compound  system  functional  remark  result
amorphous Ti$_{0.6}$Ga$_{0.4}$O$_{1.8}$ deposited on GaN  -  DFT (r2SCAN)  a learned potential made the glass  dielectric film density 3.787 g/cm^3; gate dielectric optical permittivity ε$_{opt}$ 4.016
N substituting for Ge at the NiGe(001)/Ge(001) interface  1.03×10¹⁴ cm⁻²  hybrid DFT (HSE06)  another sort of site lies lower; the contact is strongly strained; an idealized interface; the same calculation in r2SCAN failed its lab check  energy change on moving the impurity from the main interface site to a substitutional site in the germanium interior 1.90 eV; energy at the substitutional site in the third Ge atomic layer relative to the main interface site 0.62 eV; ΔE vs. main interface site (Ge site, atomic layer 1 of Ge) 0.00 eV; energy of an interstitial at the interface relative to the main interface site -0.22 eV; E$_{rel}$ (Ge site, NiGe interior, main interface site = 0) 2.73 eV
bilayer NbCoTe$_2$  -  r2SCAN+rVV10  -  normal stiffness per unit area 54.6 GPa/nm; shear stiffness K$_s$ 13.3 GPa/nm; vertical separation Δz from the lower layer's top atom to the upper layer's bottom atom 2.739 angstrom
F-43m ZnTe(110) on I-42d ZnSnSb2(110)  -  r2SCAN+rVV10  -  work of separation 1.01 J m-2; smallest atom-to-atom distance between the two slabs 2.59 angstrom; interface dipole potential step 0.03 eV
Pb(001) bonded to rock salt-structured TiC(110)  -  r2SCAN+rVV10  -  equilibrium interface separation d$_{eq}$ 2.02 angstrom
I-42d ZnSnAs2(110) on P-4m2 InGaP2(112) [zincblende (110)], fit 3  -  r2SCAN+rVV10  -  work of separation 1.69 J m-2; smallest atom-to-atom distance between the two slabs 2.33 angstrom; interface dipole potential step -0.03 eV
I4/mmm Pt2Si(101) on R-3m Bi(0001)  -  r2SCAN+rVV10  -  work of separation 1.34 J m-2; shortest nearest-neighbour distance across the interface 2.71 angstrom; Φ(film) − Φ(substrate) 0.70 eV
vertical HfS$_2$/Mo$_{0.75}$W$_{0.25}$Se$_2$ heterostructure of monolayers  -  r2SCAN+rVV10 with HSE06 band edges  -  conduction band offset E$_c$(top layer) − E$_c$(bottom layer) -1.078 eV